DFT results

1. Pd adatom on a free-standing 1T-HfSe$_2$ monolayer with a nearest-neighbour Se divacancy across the layer, one vacancy in the top and one in the bottom face: HSE06+rVV10 on r2SCAN+rVV10 geometries (remark: the same calculation in r2SCAN+rVV10 missed its lab check; the empty opening is metastable) binding energy (at its deepest site, against the free atom, positive if bound) 4.95 eV, energy relative to the free atom (at the transition state for passing through) -3.98 eV, energy relative to an adatom on the pristine sheet (at its deepest site) -1.70 eV, energy relative to an adatom on the pristine sheet (at the transition state for passing through) -0.73 eV
2. Cu (space group No. 225), B-H interstitial pair, supercell, N$_{sites}$ = 108: r2SCAN (remark: not checked against measurements; the lone B has another site of nearly the same energy) binding energy (of the most stable configuration found, positive if they attract) 0.010 eV
3. one Li adatom on free-standing monolayer 1H-MoS$_2$ with two S vacancies, one per face at the closest possible separation, under 4% biaxial tensile strain: rev-vdW-DF2 on r2SCAN+rVV10 geometries (remark: the same calculation in r2SCAN+rVV10 missed its lab check) binding energy (at its deepest site, against the free atom, positive if bound) 2.69 eV, energy relative to the free atom (at the transition state for passing through) -0.05 eV, energy relative to an adatom on the pristine sheet (at its deepest site) -0.37 eV, energy relative to an adatom on the pristine sheet (at the transition state for passing through) 2.26 eV
4. Al (space group No. 225), Cu_Al-N_i pair, pair at 2.00 Å in a cell of 108 lattice sites, no bridging host atoms, 3 Al in the first shell of N: RPBE on rescaled r2SCAN geometries (remark: not checked against measurements; takes r2SCAN's k-mesh correction, which is too large for this functional) binding energy (positive if they attract) -0.517 eV
5. RuAl (space group No. 221), pair of O atoms occupying interstitial sites, CsCl type structure, 108-site supercell, 3.73 Å apart, sharing no host neighbours, each O beside 2 Al and 3 Ru: r2SCAN (remark: not checked against measurements; the interaction reaches far, so further shells and periodic images may matter) binding energy (positive if they attract) -0.250 eV
6. one Ni atom on free-standing monolayer h-BN with a single B vacancy whose 3 rim atoms are replaced by O: rev-vdW-DF2 on r2SCAN+rVV10 geometries (remark: the same calculation in r2SCAN+rVV10 missed its lab check) binding energy (at its deepest site, against the free atom, positive if bound) 0.55 eV, energy relative to an adatom on the pristine sheet (at its deepest site) 0.57 eV
7. one Ti atom on free-standing monolayer 1H-MoSe2 with one Se vacancy in the upper face: HSE06+rVV10 on r2SCAN+rVV10 geometries (remark: the same calculation in r2SCAN+rVV10 missed its lab check) binding energy (at its deepest site, against the free atom, positive if bound) 5.16 eV, energy relative to the free atom (at the transition state for passing through) -1.59 eV, energy relative to an adatom on the pristine sheet (at its deepest site) -3.30 eV, energy relative to an adatom on the pristine sheet (at the transition state for passing through) 0.26 eV
8. Co adatom on a free-standing 1T-HfS$_2$ monolayer with a nearest-neighbour S divacancy across the layer, one vacancy in the top and one in the bottom face: RPBE on r2SCAN+rVV10 geometries (remark: the same calculation in r2SCAN+rVV10 missed its lab check; may not be converged) binding energy (at its deepest site, against the free atom, positive if bound) 4.36 eV, energy relative to the free atom (at the transition state for passing through) -2.63 eV, energy relative to an adatom on the pristine sheet (at its deepest site) -1.18 eV, energy relative to an adatom on the pristine sheet (at the transition state for passing through) 0.56 eV
9. Na adatom on free-standing single-layer hexagonal BN with a four-atom vacancy (one N plus its three nearest neighbours) and 6 O-substituted rim atoms: RPBE on r2SCAN+rVV10 geometries (remark: the same calculation in r2SCAN+rVV10 missed its lab check) binding energy (at its deepest site, against the free atom, positive if bound) 0.44 eV, energy relative to an adatom on the pristine sheet (at its deepest site) -0.46 eV
10. isolated Rh atom on suspended pristine bilayer SiO$_2$ (hexagonal): RPBE on r2SCAN+rVV10 geometries (remark: the same calculation in r2SCAN+rVV10 missed its lab check) binding energy (at its deepest site, against the free atom, positive if bound) -0.28 eV, energy relative to the free atom (at the transition state for passing through) 0.44 eV
11. one Na atom on substrate-free monolayer 1H-WSe$_2$ with an isolated O_Se point defect in the top Se sublayer: rev-vdW-DF2 on r2SCAN+rVV10 geometries (remark: the same calculation in r2SCAN+rVV10 missed its lab check) binding energy (at its deepest site, against the free atom, positive if bound) 0.96 eV, energy relative to the free atom (at the transition state for passing through) 4.72 eV, energy relative to an adatom on the pristine sheet (at its deepest site) -0.44 eV, energy relative to an adatom on the pristine sheet (at the transition state for passing through) 5.24 eV
12. lone Ga atom on a substrate-free pristine 1T-PtS$_2$ single layer: rev-vdW-DF2 on r2SCAN+rVV10 geometries (remark: the same calculation in r2SCAN+rVV10 missed its lab check) binding energy (at its deepest site, against the free atom, positive if bound) 2.55 eV, energy relative to the free atom (at the transition state for passing through) 0.98 eV
13. single Ga atom on freestanding 1T-HfSe$_2$ monolayer with one Se vacancy in the top Se layer: HSE06+rVV10 on r2SCAN+rVV10 geometries (remark: the same calculation in r2SCAN+rVV10 missed its lab check) binding energy (at its deepest site, against the free atom, positive if bound) 2.32 eV, energy relative to the free atom (at the transition state for passing through) -0.28 eV, energy relative to an adatom on the pristine sheet (at its deepest site) -0.12 eV, energy relative to an adatom on the pristine sheet (at the transition state for passing through) 1.91 eV
14. single In atom on free-standing monolayer 1H-MoSe$_2$ with a V_MoSe3 vacancy complex (one Mo and three neighbouring Se, cut from the upper face): RPBE on r2SCAN+rVV10 geometries (remark: the same calculation in r2SCAN+rVV10 missed its lab check) binding energy (at its deepest site, against the free atom, positive if bound) 1.80 eV, energy relative to the free atom (at the transition state for passing through) -1.37 eV, energy relative to an adatom on the pristine sheet (at its deepest site) -1.32 eV, energy relative to an adatom on the pristine sheet (at the transition state for passing through) -0.89 eV
15. single Sr atom on freestanding h-BN monolayer with a 21.8° tilt grain boundary of pentagon-heptagon (5-7) pairs containing B-B bonds: RPBE on r2SCAN+rVV10 geometries (remark: the same calculation in r2SCAN+rVV10 missed its lab check) binding energy (at its deepest site, against the free atom, positive if bound) -0.21 eV, energy relative to the free atom (at the transition state for passing through) 6.40 eV, energy relative to an adatom on the pristine sheet (at its deepest site) 0.08 eV, energy relative to an adatom on the pristine sheet (at the transition state for passing through) 6.27 eV
16. one Pt atom on free-standing monolayer h-BN with a six-atom hole (one ring) whose 6 rim atoms each carry one H: r2SCAN+rVV10 (remark: this method missed its lab check; a lower state that displaces an atom of the sheet isn't counted) binding energy (at its deepest site, against the free atom, positive if bound) 1.89 eV, energy relative to bulk Pt (at its deepest site) 4.22 eV, energy relative to an adatom on the pristine sheet (at its deepest site) -0.19 eV
17. lone cobalt adatom on suspended monolayer 1H-WSe$_2$ with one W vacancy and its entire first Se coordination shell of six atoms also vacant: HSE06+rVV10 on r2SCAN+rVV10 geometries (remark: the same calculation in r2SCAN+rVV10 missed its lab check; the empty opening is metastable) binding energy (at its deepest site, against the free atom, positive if bound) 4.58 eV, energy relative to an adatom on the pristine sheet (at its deepest site) -3.79 eV
18. Bi single atom + 2 V_S (adjacent, both top layer) in free-standing 1H-MoS$_2$ monolayer: r2SCAN+rVV10 (remark: this method missed its lab check) binding energy (at its deepest site, against the free atom, positive if bound) 2.95 eV, energy relative to the free atom (at the transition state for passing through) 3.84 eV, energy relative to bulk Bi (at its deepest site) -0.40 eV, energy relative to bulk Bi (at the transition state for passing through) 6.39 eV, energy relative to an adatom on the pristine sheet (at its deepest site) -2.62 eV, energy relative to an adatom on the pristine sheet (at the transition state for passing through) 4.17 eV
19. single Zr atom on free-standing monolayer 1H-WS$_2$ with a V_WS3 vacancy complex (one W and three neighbouring S, cut from the upper face): r2SCAN+rVV10 (remark: this method missed its lab check) binding energy (at its deepest site, against the free atom, positive if bound) 8.34 eV, energy relative to bulk Zr (at its deepest site) -2.39 eV, energy relative to an adatom on the pristine sheet (at its deepest site) -6.12 eV
20. one Pt atom on substrate-free monolayer 1H-MoS$_2$ with an isolated O_S point defect in the top S sublayer: HSE06+rVV10 on r2SCAN+rVV10 geometries (remark: the same calculation in r2SCAN+rVV10 missed its lab check) binding energy (at its deepest site, against the free atom, positive if bound) 2.87 eV, energy relative to the free atom (at the transition state for passing through) 1.56 eV, energy relative to an adatom on the pristine sheet (at its deepest site) 0.01 eV, energy relative to an adatom on the pristine sheet (at the transition state for passing through) 4.44 eV
21. single Ru atom on unsupported single-vacancy (SV) graphene, one C removed and the 3 vacancy-edge atoms exchanged for N: RPBE on r2SCAN+rVV10 geometries (remark: the same calculation in r2SCAN+rVV10 missed its lab check) binding energy (at its deepest site, against the free atom, positive if bound) 4.14 eV, energy relative to the free atom (at the transition state for passing through) -1.02 eV, energy relative to an adatom on the pristine sheet (at its deepest site) -3.22 eV, energy relative to an adatom on the pristine sheet (at the transition state for passing through) -0.10 eV
22. lone Pd atom on a substrate-free pristine 1T-ZrS$_2$ single layer: HSE06+rVV10 on r2SCAN+rVV10 geometries (remark: the same calculation in r2SCAN+rVV10 missed its lab check) binding energy (at its deepest site, against the free atom, positive if bound) 3.50 eV
23. Hf single atom + 2 V_S (adjacent, both top layer) in free-standing 1H-MoS$_2$ monolayer: rev-vdW-DF2 on r2SCAN+rVV10 geometries (remark: the same calculation in r2SCAN+rVV10 missed its lab check) binding energy (at its deepest site, against the free atom, positive if bound) 6.64 eV, energy relative to the free atom (at the transition state for passing through) -2.86 eV, energy relative to an adatom on the pristine sheet (at its deepest site) -4.03 eV, energy relative to an adatom on the pristine sheet (at the transition state for passing through) -0.25 eV
24. one Pb atom on free-standing monolayer 1H-WS2 with a vacancy of one W and three of its S neighbours (cut from the upper face): r2SCAN+rVV10 (remark: this method missed its lab check) binding energy (at its deepest site, against the free atom, positive if bound) 3.21 eV, energy relative to the free atom (at the transition state for passing through) -1.31 eV, energy relative to bulk Pb (at its deepest site) -0.11 eV, energy relative to bulk Pb (at the transition state for passing through) 1.79 eV, energy relative to an adatom on the pristine sheet (at its deepest site) -2.26 eV, energy relative to an adatom on the pristine sheet (at the transition state for passing through) -0.37 eV
25. one Ca atom on free-standing monolayer h-BN with a four-atom hole (one N and its three neighbours) whose 6 rim atoms are replaced by O: RPBE on r2SCAN+rVV10 geometries (remark: the same calculation in r2SCAN+rVV10 missed its lab check) binding energy (at its deepest site, against the free atom, positive if bound) 0.45 eV, energy relative to an adatom on the pristine sheet (at its deepest site) -0.55 eV
26. one Mn atom on free-standing graphene with a six-atom hole (one ring) whose 6 rim atoms each carry one F: r2SCAN+rVV10 (remark: this method missed its lab check; a lower state that displaces an atom of the sheet isn't counted) binding energy (at its deepest site, against the free atom, positive if bound) 0.71 eV, energy relative to bulk Mn (at its deepest site) 2.75 eV, energy relative to an adatom on the pristine sheet (at its deepest site) -0.29 eV
27. one Cs atom on free-standing monolayer 1H-MoS2 with O in place of one S of the upper face: rev-vdW-DF2 on r2SCAN+rVV10 geometries (remark: the same calculation in r2SCAN+rVV10 missed its lab check) binding energy (at its deepest site, against the free atom, positive if bound) 2.34 eV, energy relative to the free atom (at the transition state for passing through) 10.68 eV, energy relative to an adatom on the pristine sheet (at its deepest site) -0.50 eV, energy relative to an adatom on the pristine sheet (at the transition state for passing through) 12.53 eV
28. one Ag atom on free-standing graphene with a six-atom hole (one ring) whose 6 rim atoms each carry one F: RPBE on r2SCAN+rVV10 geometries (remark: the same calculation in r2SCAN+rVV10 missed its lab check) binding energy (at its deepest site, against the free atom, positive if bound) -0.25 eV, energy relative to the free atom (at the transition state for passing through) 2.57 eV, energy relative to an adatom on the pristine sheet (at its deepest site) 0.01 eV, energy relative to an adatom on the pristine sheet (at the transition state for passing through) 2.33 eV
29. lone Ca atom on a substrate-free pristine 1T-SnS$_2$ single layer: HSE06+rVV10 on r2SCAN+rVV10 geometries (remark: the same calculation in r2SCAN+rVV10 missed its lab check) binding energy (at its deepest site, against the free atom, positive if bound) 4.86 eV, energy relative to the free atom (at the transition state for passing through) -1.68 eV
30. lone Co atom on free-standing graphene with a single C vacancy, strained by +4% biaxially: RPBE on r2SCAN+rVV10 geometries (remark: the same calculation in r2SCAN+rVV10 missed its lab check) binding energy (at its deepest site, against the free atom, positive if bound) 7.54 eV, energy relative to the free atom (at the transition state for passing through) -5.98 eV, energy relative to an adatom on the pristine sheet (at its deepest site) -6.74 eV, energy relative to an adatom on the pristine sheet (at the transition state for passing through) -5.17 eV
31. one Ga atom on free-standing monolayer 1H-MoS2 with two neighbouring S vacancies in the upper face: r2SCAN+rVV10 (remark: this method missed its lab check) binding energy (at its deepest site, against the free atom, positive if bound) 2.57 eV, energy relative to the free atom (at the transition state for passing through) 0.85 eV, energy relative to bulk Ga (at its deepest site) 0.47 eV, energy relative to bulk Ga (at the transition state for passing through) 3.88 eV, energy relative to an adatom on the pristine sheet (at its deepest site) -1.15 eV, energy relative to an adatom on the pristine sheet (at the transition state for passing through) 2.27 eV
32. lone Cu atom on a substrate-free pristine 1H-MoSe$_2$ single layer: RPBE on r2SCAN+rVV10 geometries (remark: the same calculation in r2SCAN+rVV10 missed its lab check) binding energy (at its deepest site, against the free atom, positive if bound) 0.68 eV, energy relative to the free atom (at the transition state for passing through) 1.77 eV